formula  space group  case  method  volume per atom [A^3/atom]
ordered Sn₀.₁₂₅Ge₀.₁₂₅Si₀.₇₅  P4̄2m, tetragonal  ε_[110] = +0.75%, uniaxial  PW91  23